First-principles data

tetragonal InLaCa2Te4 (I4/mmm) by r2SCAN -> net moment 0.00 μB per atom
BiO2 (P6/mmm) by r2SCAN -> net moment 0.00 μB per atom
tetragonal SnIn2MgP4 (I-42m) by r2SCAN+rVV10 -> net moment 0.00 μB per atom
rhombohedral InBi2Te4 (R-3m) by optB86b-vdW -> net moment 0.00 μB per atom